Task: estimate the PBEsol result for the polar Pca2₁ phase of ZrO2 with 6.25 cat.% Sc and compensating vacancies on 1.56% of O sites (uniform switching with polar-spacer interchange, (001) film, ε_biax = -2%, one quasirandom Zr30Sc2O63 cell) (remark: the same calculation in r2SCAN+rVV10 missed its lab check; real films switch at far lower fields).
Answer: ideal coercive field from the steepest point of the switching energy profile, forward 8.2 MV/cm and intrinsic switching field from the maximum slope of the energy path, backward 6.5 MV/cm

Q: What does r2SCAN+rVV10 give for Pca2₁ HfO2 ((011) film, biaxial strain ε = 0%, uniform switching, spacer layer becoming polar and polar layer becoming spacer) (remark: this method missed its lab check; real films switch at far lower fields)?
A: The ideal coercive field from the steepest point of the switching energy profile, forward is 19.3 MV/cm and the intrinsic switching field from the maximum slope of the energy path, backward is 19.4 MV/cm.

Task: estimate the r2SCAN+rVV10 result for charge-compensated Gd/Ti co-doped polar orthorhombic Hf0.5Zr0.5O2 (Pca2_1) with Gd on 6.25% and Ti on 3.12% of cation sites and vacancies on 1.56% of O sites (cell relaxed to zero stress, single Zr15Hf14Gd2TiO63 SQS, all units switched together through Pbcm, oxygen penetrating the cation planes) (remark: this method missed its lab check; real films switch at far lower fields).
Answer: ideal coercive field from the steepest point of the switching energy profile, forward 15.1 MV/cm and intrinsic switching field from the maximum slope of the energy path, backward 17.8 MV/cm

Task: estimate the r2SCAN result for wurtzite Al0.75Sc0.25N with 12.5% Lu on the cation sublattice (σ = 0, Al30Sc12Lu6N48 SQS (one configuration), homogeneous P reversal, wurtzite → h-BN-like → inverted wurtzite) (remark: the same calculation in r2SCAN+rVV10 missed its lab check; real films switch at far lower fields).
Answer: ideal coercive field from the steepest point of the switching energy profile, forward 14.5 MV/cm and intrinsic switching field from the maximum slope of the energy path, backward 14.3 MV/cm

Task: estimate the r2SCAN+rVV10 result for wurtzite GaN with Zn on 4.17% of the cation sites and Ti on 4.17% of the cation sites (stress-free, one quasi-random Ga44Zn2Ti2N48 cell, uniform polarization reversal through the layered hexagonal structure) (remark: this method missed its lab check; real films switch at far lower fields).
Answer: ideal coercive field from the steepest point of the switching energy profile, forward 37.6 MV/cm and intrinsic switching field from the maximum slope of the energy path, backward 37.0 MV/cm

Q: What does r2SCAN give for the polar Pca2₁ phase of ZrO2 with 3.12 cat.% Mg and compensating vacancies on 1.56% of O sites (Zr31MgO63 SQS (one configuration), (001) film strained biaxially by -3%, collective polarization reversal, o-t-o path) (remark: the same calculation in r2SCAN+rVV10 missed its lab check; real films switch at far lower fields)?
A: The ideal coercive field from the steepest point of the switching energy profile, forward is 9.2 MV/cm and the intrinsic switching field from the maximum slope of the energy path, backward is 7.7 MV/cm.

Q: What does r2SCAN+rVV10 give for Ge-substituted Pca2₁ ZrO2, 6.25% of cation sites (unstressed, one Zr30Ge2O64 SQS, uniform polarization inversion, polar → tetragonal → reversed polar) (remark: this method missed its lab check; the path passes a structure below both polar states; real films switch at far lower fields)?
A: The ideal coercive field from the steepest point of the switching energy profile, forward is 10.1 MV/cm and the intrinsic switching field from the maximum slope of the energy path, backward is 8.0 MV/cm.

Q: What does LDA give for wurtzite AlN with 8.33% Sc on the cation sublattice (biaxially strained (-2%) (0001) film, single Al44Sc4N48 SQS, coherent polarization reversal through the layered hexagonal phase) (remark: the same calculation in r2SCAN+rVV10 missed its lab check; real films switch at far lower fields)?
A: The ideal coercive field from the steepest point of the switching energy profile, forward is 42.3 MV/cm and the intrinsic switching field from the maximum slope of the energy path, backward is 42.5 MV/cm.

Task: estimate the PBEsol result for wurtzite-structure GaN containing 8.33 at.% magnesium and 8.33 at.% zirconium relative to total cations (σ = 0, Ga40Mg4Zr4N48 SQS (one configuration), homogeneous P reversal, wurtzite → h-BN-like → inverted wurtzite) (remark: the same calculation in r2SCAN+rVV10 missed its lab check; real films switch at far lower fields).
Answer: ideal coercive field from the steepest point of the switching energy profile, forward 29.3 MV/cm and intrinsic switching field from the maximum slope of the energy path, backward 27.8 MV/cm

Q: What does r2SCAN give for Ce-substituted Pca2₁ HfO2, 9.38% of cation sites (unstressed, one Hf29Ce3O64 SQS, uniform polarization inversion, polar → tetragonal → reversed polar) (remark: the same calculation in r2SCAN+rVV10 missed its lab check; real films switch at far lower fields)?
A: The ideal coercive field from the steepest point of the switching energy profile, forward is 15.6 MV/cm and the intrinsic switching field from the maximum slope of the energy path, backward is 14.3 MV/cm.

Task: estimate the LDA result for charge-compensated La/Al co-doped polar orthorhombic HfO2 (Pca2_1) with La on 3.12% and Al on 3.12% of cation sites and vacancies on 1.56% of O sites (cell relaxed to zero stress, single Hf30LaAlO63 SQS, all units switched together through Pbcm, oxygen penetrating the cation planes) (remark: the same calculation in r2SCAN+rVV10 missed its lab check; real films switch at far lower fields).
Answer: ideal coercive field from the steepest point of the switching energy profile, forward 18.8 MV/cm and intrinsic switching field from the maximum slope of the energy path, backward 16.9 MV/cm

Task: estimate the LDA result for Si-substituted Pca2₁ HfO2, 3.12% of cation sites (stress-free, one SQS (Hf31SiO64), homogeneous switching, polar layers become spacers and spacers become polar) (remark: the same calculation in r2SCAN+rVV10 missed its lab check; another path to the same state is lower; real films switch at far lower fields).
Answer: ideal coercive field from the steepest point of the switching energy profile, forward 18.2 MV/cm and intrinsic switching field from the maximum slope of the energy path, backward 18.2 MV/cm